Simulation summary

r²SCAN on r²SCAN+rVV10 geometries predicts that a C atom (in CH3; bonded to 3 H, and to Ti of the surface; one of 2 alike) of the adsorbed product of the step AlMe2* → AlMe* + Me* (earlier: AlMe3 monomer dissociates at its bond to Me) on bare, unpassivated (101) surface of the anatase polymorph of TiO<sub>2</sub> (surface coverage 0.86 nm⁻²) (remark: the product may have lower forms) has a Bader charge of C (ground state) of -0.47 e, a Bader charge of C (with the core hole, counting its charge) of -1.25 e, an adsorbate's gain of Bader electrons with the core hole (which overstates the charge transfer) of 0.38 and a range of the initial-state C 1s shifts over the like atoms (highest less lowest) of 0.10 eV.